compound, symmetry, system, observed, method, remark, result
Co2Ag2Cu3, C2/m, "(001) surface, 11.8 Å film", -, DFT (r2SCAN), -, work function 3.96 eV
alpha-Ga2O3, "R-3c, No. 167", "Nb on the Ga site (Nb(Ga)), 1 in every 16 substituted", "undoped Ga2O3 (α, corundum, R-3c): band gap = 5.1 eV", DD-RSH-CAM, -, theoretical widest gap near the Fermi level 4.195 eV; theoretical gap between filled and empty levels 1.831 eV; net spin moment of the cell 2 μB; largest spin moment on one atom 1.172 μB
tetragonal La4CoTe2, "I4/mmm, No. 139", -, -, DFT-PBEsol, -, lowest optical phonon at the zone centre (negative if imaginary) 46.81 cm⁻¹
tetragonal Ca2Ir4Ga3Al, "P-4m2, No. 115", "neutral Ga vacancy defect (Vac(Ga)) (4-fold site), 30-site supercell, all Δμ = 0 relative to the elemental phases", -, hybrid DFT (HSE06), doubtful: it includes the strain energy of another functional's geometry, formation energy 2.39 eV
β-InSe, P63/mmc, "Fe substituting for In, 1 in 16", -, r2SCAN+rVV10, -, net spin moment of the cell 5 μB; largest spin moment on one atom 3.657 μB
L12 PdCu3, Pm-3m, "(311) surface, 5.5 Å film", -, DFT (r2SCAN), -, work function 4.55 eV
hexagonal MgCuP, "P63/mmc, No. 194", -, -, r2SCAN+D3(BJ), -, formation energy -0.47 eV/atom
orthorhombic CrIr3, "Pmmn, No. 59", -, -, PET-OMat-S (machine-learned potential), -, formation energy -0.21 eV/atom
cubic Zn7Al, "Fm-3m, No. 225", "neutral Al antisite on the Zn site (Al(Zn)) (next to 2 Al and 10 Zn), in the aluminum-rich limit, using a cell of 32 atoms", -, DFT (LDA), doubtful: it includes the strain energy of another functional's geometry, formation energy -0.01 eV
rhombohedral Sc2TeS, "R3m, No. 160", -, -, DFT (r2SCAN), -, density of states within about 0.2 eV of the Fermi level 0.227 states/eV per atom; mean Fermi velocity 2.812 10⁵ m/s
portlandite (CaH2O2), -, "neutral Li interstitial (Li(i)), 70-atom supercell", -, DFT-PBEsol, -, theoretical widest gap near the Fermi level 4.186 eV; theoretical gap between filled and empty levels 0.000 eV
(001) orthorhombic Ti5TaRu6 surface, "Immm, No. 71", 19.5 Å thick film, -, HISS, -, theoretical band gap 0.00 eV
tetragonal MgPd5Bi, "P4/mmm, No. 123", "neutral Pd vacancy defect (Vac(Pd)) (10-fold site), 28-site supercell, all Δμ = 0 relative to the elemental phases", -, PET-OMAD-S (machine-learned potential), -, formation energy 1.19 eV
ZrGe2O6, -, "(10-11) film, about 12 Å thick (on the ordered crystal's own axes), with Se for the outermost O", -, DFT (r2SCAN), -, ionization potential 6.39 eV
monoclinic Zr3TiMoC5, "Cm, No. 8", "neutral C vacancy defect (Vac(C)) (site 5 of 5), 30-atom supercell", -, DFT-PBEsol, -, density of states within about 0.4 eV of the Fermi level 0.248 states/eV per atom
(10-10) C14 Laves phase LuRe2 surface, -, 9.2 Å thick film, -, HSEsol, doubtful: it includes the strain energy of another functional's geometry, surface energy 2.57 J/m2
(11-20) rhombohedral Pb3CdTe4 surface, "R-3m, No. 166", 4.5 Å thick film, -, DFT (r2SCAN), -, theoretical smallest direct gap 1.510 eV
ScHf3Ir12, P4/mmm, "neutral Ir vacancy (site 4 of 5), 32-atom cell, from the pure elements", -, MACE-MPA-0 (machine-learned potential), -, formation energy 2.16 eV
monoclinic PdAu3Al, "C2/m, No. 12", -, -, DFT-PBEsol, -, bulk modulus 161 GPa
rhombohedral Mg3V2O8, "R-3m, No. 166", -, -, DFT-PBEsol, -, median energy of the optical transitions 6.559 eV
monoclinic In3AlP3Sb, "Pm, No. 6", "As on the Sb site (As(Sb)), 1 in every 4 substituted", -, OFR2, doubtful: it includes the strain energy of another functional's geometry, substitution energy -0.72 eV
triclinic La6Bi2AsTe3, "P-1, No. 2", "neutral Te vacancy defect (Vac(Te)) (site 2 of 2), 36-site supercell, all Δμ = 0 relative to the elemental phases", -, DFT (r2SCAN), -, formation energy 4.53 eV
double perovskite Ca2AlTaO6, -, -, -, SevenNet-l3i5 (machine-learned potential), -, lowest optical phonon at the zone centre (negative if imaginary) 97.87 cm⁻¹
monoclinic InVO4, "C2/m, No. 12", "Au on the In site (Au(In)) (site 1 of 2), 1 in every 4 substituted", -, DFT (r2SCAN), -, theoretical gap between filled and empty levels 0.972 eV
monoclinic BiSb3Se4Cl4, "Cm, No. 8", -, -, rVV10, -, volume 29.4 Å³/atom
orthorhombic MgLa2Sn8, "Cmmm, No. 65", "Sb on the Sn site (Sb(Sn)) (site 2 of 3), 1 in every 24 substituted", -, SevenNet-0 (machine-learned potential), -, substitution energy -0.11 eV
monoclinic MgZnS2, "Cm, No. 8", -, -, DFT (LDA), doubtful: it includes the strain energy of another functional's geometry, formation energy -1.20 eV/atom
(101) tetragonal Rb2VCl4Br2 surface, "I4/mmm, No. 139", 11.5 Å thick film, -, r2SCAN+D3(BJ)-ATM, -, ionization potential 6.07 eV
AgZn2GaO4, I-42m, -, -, DSH, -, theoretical widest gap near the Fermi level 2.583 eV; theoretical gap between filled and empty levels 2.583 eV
tetragonal ZrTiPd2Cu2Al2, "P-4m2, No. 115", -, -, AM05, -, density of states within about 0.4 eV of the Fermi level 0.453 states/eV per atom
tetragonal WRu3Si2, "P4/mmm, No. 123", -, -, hybrid DFT (HSE06), -, density of states within about 0.2 eV of the Fermi level 0.272 states/eV per atom
AgInBi, Immm, "(100) surface, 8.3 Å film", -, HISS, doubtful, work function 4.20 eV